## hexagonal MoS4W (space group P-6m2), neutral sulfur monovacancy (next to 3 Mo), in-plane strain: -3% biaxial, plane: (0001), cell size: 24 atoms, μ_i = μ_i(pure element)
PBE results
remark: doubtful: it includes the strain energy of another functional's geometry
formation energy: 2.23 eV

## Mg5Ge (space group R32), neutral Mg vacancy (next to 3 Ge and 9 Mg), 24-atom cell, Mg-rich
LDA results
remark: doubtful
formation energy: 0.41 eV

## Ti2WSi6 (space group C222), neutral W vacancy, 36-atom cell, from the pure elements
optB88-vdW results
remark: doubtful: it includes the strain energy of another functional's geometry
formation energy: 3.07 eV

## trigonal C6Si5Sn (space group P3m1), neutral carbon monovacancy (site 3 of 6), 48-atom supercell, elemental reference states
PET-OMat-S+D3(BJ) (machine-learned potential) results
formation energy: 3.71 eV

## rutile tin dioxide, neutral tin monovacancy, 24-atom simulation cell, O-rich chemical potentials
PW91 results
formation energy: 6.23 eV

## Cd3S2Te (space group P3m1), neutral O interstitial, under -3% of biaxial strain in the (0001) plane (on the ordered crystal's own axes), 24-atom cell, from the pure elements
LDA results
formation energy: 0.72 eV

## trigonal Al3AsP2 (space group P3m1), neutral phosphorus self-interstitial, 24-atom supercell under -1.2% (0001) biaxial strain ({111} of the parent cubic lattice), pure-element chemical potentials
PET-OMat-S (machine-learned potential) results
formation energy: 3.32 eV

## trigonal Ga2In2S3Se (space group P3m1), neutral sulfur self-interstitial, 32-atom supercell, elemental reference states
SevenNet-l3i5+D3(BJ) (machine-learned potential) results
formation energy: 0.83 eV

## orthorhombic GeO8Si3 (space group Cmmm), neutral oxygen monovacancy (site 2 of 3), 24-atom supercell, elemental reference states
r2SCAN results
formation energy: 5.71 eV

## trigonal Al3As5Ga3Sb (space group P3m1), neutral arsenic monovacancy (site 2 of 5), 48-atom supercell, elemental reference states
r2SCAN results
formation energy: 4.35 eV

## trigonal S5SeZn6 (space group P3m1), neutral zinc monovacancy (site 2 of 6), 36-atom supercell, elemental reference states
PBEsol results
formation energy: 3.13 eV

## rhombohedral AlInO3 (space group R32), neutral fluorine interstitial, 40-atom supercell, elemental reference states
PBEsol+D3 results
remark: doubtful: it includes the strain energy of another functional's geometry
formation energy: 0.36 eV

## BiSb3Se3Te3 (space group Pm), neutral Te vacancy (next to 1 Bi and 2 Sb), 40-atom cell, from the pure elements
PET-MAD-S 1.6+D3(BJ) (machine-learned potential) results
formation energy: 1.59 eV

## orthorhombic Pd5PtSi3 (space group Amm2), neutral silicon-on-palladium antisite defect (site 2 of 3), 36-atom supercell, elemental reference states
MACE-MPA-0 (machine-learned potential) results
formation energy: 2.26 eV

## Sn6S3SeTe2 (space group P-1), neutral Se-on-S antisite (site 2 of 2), 24-atom cell, from the pure elements
SevenNet-0 (machine-learned potential) results
formation energy: -0.04 eV

## Hf2Zr2C3N (space group R-3m), neutral O interstitial, 32-atom cell, from the pure elements
PBEsol results
formation energy: 0.83 eV